First-principles data

Crystal  Case  Method  Remark  Result
gaseous HfCpH2  name: (cyclopentadienyl)dihydridohafnium  ωB97X-D3(BJ)  -  Hirshfeld spin population on each lone H on the central Hf 0.01
gas-phase decomposition of the In(NH2)3⁻ anion to NH2⁻ and neutral In(NH2)2  -  ωB97M-V//ωB97X-D3(BJ)  not checked against measurements  dissociation energy at 0 K 2.86 eV
p(2×2) asymmetric-dimer reconstruction of clean Si(100)  O atom (bonded to S, and to Si of the surface) of intact adsorbed SOCl2, adsorbed at a surface density of 0.85 × 10¹⁴ per cm²  PBEsol ΔSCF on r²SCAN+rVV10 geometries  not checked against measurements; at best metastable, as a reacted form is lower; a bond of the surface opens; less sure, as electrons probably drifted into a level that the hole pulls down  core-level O 1s binding-energy shift (relative to O bonded to S in gaseous SOCl2) -2.03 eV
isolated system of one neutral krypton atom and one neutral bismuth atom  spin-polarized (unrestricted), lowest state found  scalar-relativistic MP2  unlike r2SCAN's  net number of unpaired spins (0.45 Å apart) 3; net number of unpaired spins (0.6 Å apart) 3